Simulation summary

Bi, sheet by LDA → lowest optical phonon at the zone centre (negative if imaginary) 118.5 cm⁻¹
cubic CdKF3 by BLYP → lowest optical phonon at the zone centre (negative if imaginary) 16.77 cm⁻¹
BiNiCuAg [F-43m, #216] by PBE → lowest optical phonon at the zone centre (negative if imaginary) 80.98 cm⁻¹
PbSnS3 [R3m] by LDA → lowest optical phonon at the zone centre (negative if imaginary) 42.74 cm⁻¹
Sr2PbTiO6 [I4/m] by PBEsol → lowest optical phonon at the zone centre (negative if imaginary) -78.17 cm⁻¹
MgNaCsSe2 [P-4m2, #115] by LDA → lowest optical phonon at the zone centre (negative if imaginary) -56.86 cm⁻¹
trigonal Te [P3121] by r2SCAN+D3(BJ) → lowest optical phonon at the zone centre (negative if imaginary) 89.20 cm⁻¹
CaF2-type CoSi2, +2% (001) biaxial strain, out-of-plane dimension fixed by PET-OMat-S (machine-learned potential) → lowest optical phonon at the zone centre (negative if imaginary) 285.0 cm⁻¹